Computed values

Ag2S [Fm-3m]
functional: DFT-LDA
remark: doubtful
frequency of the lowest Γ-point optical mode (negative values denote imaginary frequencies): -46.89 cm-1

F4MgZn [Cmmm], uniaxial [010] strain of +1.6%
functional: DFT-LDA
frequency of the lowest Γ-point optical mode (negative values denote imaginary frequencies): 60.17 cm-1

As2In6P3Sb [P31m], +2% biaxial (0001) strain at constant perpendicular cell length
functional: PET-MAD-S 1.6 (machine-learned potential)
frequency of the lowest Γ-point optical mode (negative values denote imaginary frequencies): 49.55 cm-1

Al2NP [P3m1]
functional: optB88-vdW
frequency of the lowest Γ-point optical mode (negative values denote imaginary frequencies): 151.2 cm-1

Mg5S4Te [I4/m]
functional: SevenNet-l3i5 (machine-learned potential)
frequency of the lowest Γ-point optical mode (negative values denote imaginary frequencies): 68.16 cm-1

AlNbO4 [Cmmm], uniaxial [001] strain of +3%
functional: DFT-LDA
frequency of the lowest Γ-point optical mode (negative values denote imaginary frequencies): -78.91 cm-1
average electronic part of the relative permittivity: 5.165
static refractive index n(0) averaged over directions: 2.273

InGa2P2As [I-4m2]
functional: DFT (PBEsol)
frequency of the lowest Γ-point optical mode (negative values denote imaginary frequencies): 70.04 cm-1

Pt3Al3BC [Amm2]
functional: PET-OMat-S (machine-learned potential)
frequency of the lowest Γ-point optical mode (negative values denote imaginary frequencies): 13.79 cm-1

BaFLiTe [P4/nmm]
functional: SevenNet-l3i5 (machine-learned potential)
frequency of the lowest Γ-point optical mode (negative values denote imaginary frequencies): 52.50 cm-1

GaIn3SSe3 [P3m1]
functional: PBE+D3(BJ)
frequency of the lowest Γ-point optical mode (negative values denote imaginary frequencies): 21.15 cm-1

O14ScTa2Y5 [C2/m]
functional: SevenNet-l3i5 (machine-learned potential)
frequency of the lowest Γ-point optical mode (negative values denote imaginary frequencies): -184.5 cm-1

pyrite-type F2Mg
functional: DFT (PBEsol)
frequency of the lowest Γ-point optical mode (negative values denote imaginary frequencies): 118.1 cm-1
average electronic part of the relative permittivity: 2.104
static refractive index n(0) averaged over directions: 1.451
linear birefringence (e-ray index minus o-ray index): 0.000
measured: F2Mg (P42/mnm): size of the birefringence = 0.012 (single crystal, at 589.3 nm); F2Mg (rutile, P42/mnm): electronic permittivity = 1.9, refractive index = 1.378

C2CrHf [R-3m]
functional: SevenNet-0 (machine-learned potential)
frequency of the lowest Γ-point optical mode (negative values denote imaginary frequencies): 120.8 cm-1

ε-FeSi [P2_13], uniaxial [001] strain of +2.4%
functional: DFT (PBEsol)
frequency of the lowest Γ-point optical mode (negative values denote imaginary frequencies): 201.7 cm-1

MgAl2 [I4/mmm], at 4 GPa
functional: PET-OMat-S (machine-learned potential)
frequency of the lowest Γ-point optical mode (negative values denote imaginary frequencies): 183.6 cm-1

C4Si3Ta [P3m1]
functional: MACE-MPA-0 (machine-learned potential)
frequency of the lowest Γ-point optical mode (negative values denote imaginary frequencies): 89.09 cm-1

HfSe2 [I-42d]
functional: DFT (PBE)
frequency of the lowest Γ-point optical mode (negative values denote imaginary frequencies): 43.12 cm-1

F2HfTe [P4/mmm], +2% (001) biaxial strain
functional: PET-MAD-S 1.6 (machine-learned potential)
frequency of the lowest Γ-point optical mode (negative values denote imaginary frequencies): 39.17 cm-1

rutile-type O2Zr [P4_2/mnm]
functional: DFT (PBE)
frequency of the lowest Γ-point optical mode (negative values denote imaginary frequencies): 116.2 cm-1
average electronic part of the relative permittivity: 5.092
static refractive index n(0) averaged over directions: 2.256
linear birefringence (e-ray index minus o-ray index): 0.145
measured: O2Zr (baddeleyite, P21/c): size of the birefringence = 0.07 (single crystal, at 589 nm); O2Zr (phase not stated): electronic permittivity = 4.84, refractive index = 2.13

AgAl [P-6m2], +2.4% biaxial (0001) strain at constant perpendicular cell length
functional: DFT (PBEsol)
frequency of the lowest Γ-point optical mode (negative values denote imaginary frequencies): 129.2 cm-1

S2W [P6_3/mmc]
functional: DFT-LDA
frequency of the lowest Γ-point optical mode (negative values denote imaginary frequencies): 36.75 cm-1

BF4InTe [F-43m]
functional: DFT (PBEsol)
remark: doubtful
frequency of the lowest Γ-point optical mode (negative values denote imaginary frequencies): 51.56 cm-1

WC-type NNb [P-6m2], under 8 GPa pressure
functional: PET-OMat-S (machine-learned potential)
frequency of the lowest Γ-point optical mode (negative values denote imaginary frequencies): 542.2 cm-1

InGaPSb [P2221], on the lattice of InGaAsSb
functional: DFT (PBE)
frequency of the lowest Γ-point optical mode (negative values denote imaginary frequencies): 52.76 cm-1

In3GaN3As [P3m1], -1% biaxial strain in the (11-20) plane
functional: GFN1-xTB (tight binding)
frequency of the lowest Γ-point optical mode (negative values denote imaginary frequencies): 20.19 cm-1

Y3ScAu4 [Im-3m]
functional: PET-OMat-S (machine-learned potential)
frequency of the lowest Γ-point optical mode (negative values denote imaginary frequencies): -25.74 cm-1

anti-K2NiF4-type OSb2Sr4
functional: DFT (PBEsol)
frequency of the lowest Γ-point optical mode (negative values denote imaginary frequencies): -39.12 cm-1

wurtzite CdSe [P6_3mc], -2.4% (0001) biaxial strain
functional: r2SCAN meta-GGA
frequency of the lowest Γ-point optical mode (negative values denote imaginary frequencies): 31.02 cm-1

Al2AsP [R3m]
functional: PET-OMat-S+D3(BJ) (machine-learned potential)
frequency of the lowest Γ-point optical mode (negative values denote imaginary frequencies): 57.99 cm-1

SnGe2SiO8 [Pmmm], -1.5% biaxial strain in the (001) plane
functional: DFT (PBE)
frequency of the lowest Γ-point optical mode (negative values denote imaginary frequencies): 78.30 cm-1
average electronic part of the relative permittivity: 4.210
static refractive index n(0) averaged over directions: 2.052

antifluorite Li2Se [Fm-3m], +1% (110) biaxial strain
functional: DFT (PBE)
frequency of the lowest Γ-point optical mode (negative values denote imaginary frequencies): 257.7 cm-1
average electronic part of the relative permittivity: 4.338
static refractive index n(0) averaged over directions: 2.083

WMoO6 [P4mm]
functional: vdW-DF2
frequency of the lowest Γ-point optical mode (negative values denote imaginary frequencies): -150.9 cm-1